germanium(IV) sulfide (GeS2) (I-42d), F_S by DD-RSH-CAM -> transition level ε(0/+) measured from the VBM 2.24 eV, transition level ε(0/+) measured down from the CBM 2.18 eV, transition level ε(−/0) measured from the VBM 2.46 eV, transition level ε(−/0) measured down from the CBM 1.97 eV
tetragonal DyBi₂O₄I (P4/mmm, no. 123), substitutional Fe impurity at the Dy site by r²SCAN with HSE06 band edges -> emission bandwidth at room temperature for hole capture by a center of charge -1 0.47 eV
Li2TaNbO6 (R3), (11-20) surface plane, outermost layer O, subsurface O and O, from the bulk band edges by HSE -> ionization potential (IP) 9.15 eV
Hf2RuPdBi2 (I-42d), H_i by r²SCAN with HSE06 band edges -> transition level ε(0/+) measured from the VBM 0.55 eV, transition level ε(0/+) measured down from the CBM 0.00 eV
hafnium dioxide (HfO2) (Pca21), F_O-Mg_Hf pair by HSE (remark: the host may rearrange around Mg_Hf(0)) -> binding energy for neutral defects (energy released on pairing) 5.10 eV
TlLuSe2 (R-3m), (01-12) surface plane, outermost layer Se, subsurface TlLu, from the bulk band edges by HSE -> ionization potential (IP) 5.26 eV
zinc(II) oxide (ZnO), S_i diffusion, neutral by CCSD(T) embedded in RPA+ (remark: this method missed its lab check) -> migration energy barrier for 3D percolation 0.85 eV
BiInS3 (Pnma), H_i by HSE -> transition level ε(0/+) measured from the VBM 2.13 eV, transition level ε(0/+) measured down from the CBM 0.04 eV
NaMgAs (P4/nmm), (001) surface plane, outermost layer Na, subsurface As, from the bulk band edges by HSE -> electron affinity (EA) 1.49 eV
3C-silicon carbide, Ti_i diffusion, +4 charge state by HSE (remark: this method missed its lab check) -> migration energy barrier for 3D percolation 3.65 eV
LaRh3B2 (P6/mmm), (0001) surface, ending in half a plane of Rh over LaB2 by r²SCAN -> outward displacement of the outermost Rh atoms relative to the slab centre -0.49 Å
aluminium oxide (Al2O3) (Pbcn), C_O, Wyckoff position 8d at (0.15, 0.39, 0.4) by HSE -> transition level ε(2−/−) measured from the VBM 5.05 eV, transition level ε(2−/−) measured down from the CBM 2.44 eV